hybrid DFT (HSE06) predicts that the Se_Zn defect in ilmenite-type ZnSnO3 (R-3) (1 in 8) has a unit-cell parameter a of 5.335 Å, a unit cell dimension c of 14.22 Å, a mean distance between the dopant and its 6 nearest neighbours of 2.491 Å and a ΔV/V (per-atom volumes) of 2.302 %. PBEsol+DMFT predicts that Mg1 Ni1 Si1 (I4/mmm) has a largest persistent d-electron local moment in the paramagnet of 0.065 μ_B and a highest instantaneous on-site magnetic moment of the d electrons of 0.917 μ_B. OFR2 predicts that the neutral Va_Sn defect in Ag2 Sb1 Sn1 (P21/m) (32-atom cell, from the pure elements) (remark: doubtful: it includes the strain energy of another functional's geometry) has a formation enthalpy of 0.7 eV. SG4 predicts that Ag1 Ir1 Sc1 Zr1 (110) (F-43m) (4.7 Å film) has a DOS near EF (about ±0.2 eV) of 1.006 states/eV per atom. DFT-PBEsol predicts that the neutral Va_N defect in C1 Co1 N2 (P63/mmc) (32-atom cell) has a DOS near EF (about ±0.4 eV) of 0.442 states/eV per atom, a DOS spin polarization near EF of 2.43 %, a net spin magnetisation per cell of 0.257 μ_B and a largest on-site spin moment of 0.202 μ_B. PBEsol+SOC predicts that the Cr_Mg defect in B4 Mg1 (Pnma) (1 in 8) (remark: doubtful: the moment doesn't fit the electron count, so bands are partly filled on this k-mesh) has a net spin magnetisation per cell of 4.135 μ_B, a largest on-site spin moment of 3.450 μ_B and a max. abs. orbital moment on a single atom of 0.045 μ_B. DFT (r2SCAN) predicts that Cu8 Sn1 (001) (I4/mmm) (7.4 Å film) has a mean distance to the closest neighbouring atom of 2.491 Å, a film thickness measured between the outermost atomic centers of 6.353 Å and a shortest interatomic distance of 2.469 Å. PET-MAD-S 1.6 (machine-learned potential) gives S1 Se4 Sn5 (I4/mmm) a cell volume per atom of 27 Å³/atom. DFT-PBEsol predicts that Rh4InSe8 (F-43m) has a DOS near EF (about ±0.4 eV) of 0.540 states/eV per atom. hybrid DFT (HSE06) predicts that Ag1 Al1 Se4 Zn2 (100) (I-42m) (5.8 Å film) has a theoretical lowest direct band-gap energy E_dir of 2.284 eV. DFT (r2SCAN) gives a two-dimensional crystal of Ga5 In3 S4 Se4 (Pm) (1 layer) an effective mass of electrons of 0.26 m_e. hybrid DFT (HSE06) gives a film, in (001) orientation, of Ag2 Al1 Cu3 (about 13 Å thick (on the ordered crystal's own axes), with Ni for the outermost Ag) a DOS near EF (about ±0.2 eV) of 0.300 states/eV per atom. SOGGA predicts that Ta substituting for Zr in Zr2NiZn3 (P63/mmc) (1 in 12) has a substitutional energy of 0.9 eV. DFT (r2SCAN) gives Pt1 Rh1 V2 (Cmmm) a DOS near EF (about ±0.4 eV) of 0.841 states/eV per atom. DFT (r2SCAN) predicts that Co2 Ge2 W1 (Fmmm) has a cell volume per atom of 13 Å³/atom. hybrid DFT (HSE06) predicts that Ba2 O2 Ru1 Se2 (010) (C2/m) (4.0 Å film) has a theoretical bandgap of 1.4 eV. hybrid DFT (HSE06) gives Zr8NbMoGa6 (I-42m) a DOS near EF (about ±0.4 eV) of 0.740 states/eV per atom and an enthalpy of mixing ΔH_mix from the I4/mcm end members Zr4NbGa3 and Zr4MoGa3 of -4.380 meV/atom. DFT (LDA) predicts that Al1 Ni5 Se2 (I4/mmm) has a DOS near EF (about ±0.2 eV) of 0.537 states/eV per atom. DFT-PBEsol predicts that a film, in (100) orientation, of Cu1 Ni1 O2 (about 7 Å thick (on the ordered crystal's own axes), with Ag for the outermost Cu) has a mean distance to the closest neighbouring atom of 1.969 Å, a vertical distance between the top and bottom atoms of 6.922 Å and a first-neighbor distance from a substitutional site to the film's host atoms of 2.402 Å. r²SCAN+D3(BJ) gives the P_S defect (site 4 of 4) in S8 Sn3 Zr1 (P-3m1) (1 in 24) a net spin magnetisation per cell of 1 μ_B and a largest on-site spin moment of 0.303 μ_B. hybrid DFT (HSE06) gives Ag1 Fr3 K2 Sb2 (R-3m) a theoretical width of the largest electronic gap close to EF of 1.275 eV and a theoretical HOMO-LUMO gap of 1.275 eV. DFT-PBEsol predicts that Ba8 O1 S7 (P-3m1) has a formation energy from the elements of -2.1 eV atom⁻¹. DFT (r2SCAN) predicts that Hf substituting for La in LaPtAs (P-6m2) (1 in 12) has a DOS near EF (about ±0.4 eV) of 0.356 states/eV per atom. hybrid DFT (HSE06) gives the Cu_Mg defect (site 3 of 3) in Ca2 La1 Mg9 (C2/m) (1 in 27) a substitutional energy of 0.2 eV. HISS predicts that Ca2 Cr1 N3 (P-1) has a theoretical lowest direct band-gap energy E_dir of 2.741 eV. DFT (r2SCAN) gives Ru2 W1 (001) (I41/amd) (11.7 Å film) a theoretical bandgap of 0.0 eV. DFT (r2SCAN) gives the (110) surface of TiMnIrSn (F-43m) (8.7 Å film) (remark: doubtful) a largest on-site spin moment of 4.242 μ_B. DFT (r2SCAN) gives Pb substituting for Tl (site 1 of 2) in KNaTl2Br4 (P2/m) (1 in 8) a substitutional energy of 1.5 eV. DFT-PBEsol gives As2 Fe3 Ti2 (R3m) a bulk modulus of 210 GPa. SevenNet-l3i5 (machine-learned potential) predicts that the Ge_Pt defect in In2 Pt3 (P63/mmc) (1 in 24) has a substitutional energy of 0.8 eV. PET-OMat-S (machine-learned potential) predicts that Mo1 Ta3 W2 (P3m1) has a bulk modulus of 232 GPa. hybrid DFT (HSE06) predicts that C2 Ga2 Mo3 Ti1 (11-20) (P3m1) (4.5 Å film) has a theoretical bandgap of 0.0 eV.